Simulation summary

According to r2SCAN+rVV10, HfO2 (polar orthorhombic, No. 29) doped with Lu and Ta on 3.12% and 3.12% of the cation sites respectively (cell and ions relaxed to zero stress, single Hf30LuTaO64 SQS cell) has an effective coordination number of Lu of 6.8, a mean bond length of Lu of 2.225 Å, an effective coordination number of Hf of 6.8, a mean bond length of Hf of 2.131 Å, an effective coordination number of Ta of 6.6 and a mean bond length of Ta of 2.046 Å. At the scalar-relativistic r2SCAN level, an isolated pair of neutral Cl and Ti atoms (lowest electronic state found, the interaction energy over the bare nuclei's repulsion) (remark: not checked against measurements; r2SCAN's free Ti atom has a configuration that isn't the lowest in CCSD(T)) shows a screening function (0.8 Å apart) of 0.0283, a screening function (0.9 Å apart) of 0.0194, a screening function (1 Å apart) of 0.0136, a screening function (1.1 Å apart) of 0.00994, a screening function (1.2 Å apart) of 0.00708 and a screening function (1.3 Å apart) of 0.00476. According to ωB97M-V//ωB97X-D3(BJ), the separation of the isolated, weakly bound cluster anion AlH3(PH3)⁻ into AlH2(PH3) and H⁻ (remark: not checked against measurements) has a dissociation energy at 0 K of 3.03 eV. According to r2SCAN with semicore states, an In atom (bonded to 5 O at 2.01 to 2.32 Å) in a-InGaZnO (In:Ga:Zn = 2:3:1) (quenched sample no. 1, free of defects) (remark: such values missed their lab check, which had only other elements; a learned potential made the glass) has a quadrupole coupling C_Q of ¹¹⁵In of -233 MHz.